| crystal | space group | theory | remark | result | lab value |
|---|---|---|---|---|---|
| AlAs/GaAs on GaAs(001) | - | HSE06+SOC | - | conduction-band offset (second layer minus the first layer) -0.0799 eV; valence-band offset (first layer minus the second layer) -0.587 eV; calculated bandgap of the first layer 1.97 eV; calculated bandgap of the second layer 1.30 eV | the interface of GaAs with AlAs: conduction band offset = 0.29 eV (AlAs's edge is the higher, 300 K), valence band offset = 0.5 eV (in size) |
| rhombohedral Al2O3(0001)/hexagonal WSe2(0001) heterojunction | - | r²SCAN+rVV10 with HSE06 band edges | - | valence-band offset (film minus the substrate) -2.68 eV; conduction-band offset (film minus the substrate) 4.11 eV | - |
| I41/amd TiO2(101) on F-43m LiAlGe(110) | - | r²SCAN+rVV10 | - | work of separation 0.906 J/m²; shortest interatomic distance across the interface 1.82 angstrom; dipole-induced potential shift at the interface 1.18 eV | - |
| face-centered cubic Pd(110)/half-Heusler ThNiSn(110) interface | - | r²SCAN+rVV10 | this method failed a lab check: work of separation | work of separation 3.91 J/m² | - |
| I4/mmm ZrAl3(101) on I4/m Nb4N5(100) | - | r²SCAN+rVV10 | - | work of separation 2.56 J/m²; shortest interatomic distance across the interface 1.88 angstrom; CPD -0.246 eV | - |
| film of tetragonal TaMoN(001) on cubic PbTe(100) | - | r²SCAN+rVV10 with HSE06 band edges | this method failed a lab check: a barrier's change between two metals on one substrate | hole barrier height 1.10 eV | - |
| tetragonal HgCdTe2(001) [zincblende (100)]/monoclinic Al2O3(100) interface | - | r²SCAN+rVV10 | - | work of separation 0.277 J/m²; shortest interatomic distance across the interface 3.00 angstrom; dipole-induced potential shift at the interface 0.250 eV | - |
| Im-3m K(110) on F-43m BAs(110) | - | r²SCAN+rVV10 | this method failed a lab check: work of separation | work of separation 0.818 J/m² | - |
| rhombohedral InSe(0001)/tetragonal BaTiO3(100) interface | - | r²SCAN+rVV10 | - | work of separation 0.334 J/m²; shortest interatomic distance across the interface 3.08 angstrom; dipole-induced potential shift at the interface -0.253 eV | - |
| Ti5Ge3/Ge(001) Schottky contact | - | r2SCAN meta-GGA | - | interfacial energy σ 0.961 J/m² | - |
| Fm-3m Co(111) on P6/mmm YGa2(0001) | - | r²SCAN+rVV10 | - | work of separation 3.39 J/m²; shortest interatomic distance across the interface 2.55 angstrom; CPD 0.944 eV | - |
| tetragonal HgCdTe2(100) [zincblende (110)]/tetragonal Ba2CaWO6(112) interface | - | r²SCAN+rVV10 | - | work of separation 0.702 J/m²; shortest interatomic distance across the interface 2.16 angstrom; dipole-induced potential shift at the interface 0.843 eV | - |
| Fm-3m Al(100) on I41/amd ZrSiO4(110) | - | r²SCAN+rVV10 | - | shortest interatomic distance across the interface 1.82 angstrom; dipole-induced potential shift at the interface 0.280 eV | - |
| P63/mmc Mg(0001) on P42/m La2Pd2O5(110) | - | r²SCAN+rVV10 | this method failed a lab check: work of separation | work of separation 2.76 J/m² | - |
| trigonal Cs2PtC2(10-10)/cubic Si(111) heterojunction, coincidence cell 4 | - | r²SCAN+rVV10 with HSE06 band edges | - | valence-band offset (film minus the substrate) 0.235 eV; conduction-band offset (film minus the substrate) 0.634 eV | - |
| Al5CuW2 | No. 123 | r2SCAN meta-GGA | - | bulk elastic modulus 168 GPa | - |